Calculated properties

Al1 Ca1 Ni3 Zn1 [P2/m] | r2SCAN | shortest Zn–neighbor distance in the first coordination shell 2.531 Å | maximum distance from Zn to its first-shell neighbors 2.596 Å